[rev-vdW-DF2] hydroxylated α-cristobalite SiO2(101) (single silanols, 4.9 OH/nm²), band of the bend of OH bonded to Si (the 3rd highest in wavenumber of 3 such; one mode per cell) at the reacting site after the step O-H* + SiMe2(NMe2)2 → O-SiMe2(NMe2)* + HNMe2, cell covering 1.6 square nanometres (remark: such values missed their lab check in r2SCAN+rVV10; the product may have lower forms): harmonic frequency = 931 cm⁻¹
[GGA-PBEsol] otherwise H-passivated Si(001)-(2×1) surface, band of the C-C stretch of CH bonded to C and Si (one mode per cell) at the reacting site after the step C2H2(g) → C2H2* (at the two atoms of one dimer (bare Si and bare Si)), cell covering 2.4 square nanometres (remark: the product may have lower forms): harmonic frequency = 1466 cm⁻¹